Simulation summary

When R-3m LiCoO2(10-14) on Fd-3m Ge(100) is calculated with r2SCAN+rVV10, the ideal work of separation (W_sep) is 1.33 J m⁻², the minimum distance across the interface d_min is 1.91 Å and the interfacial dipole is -0.377 eV.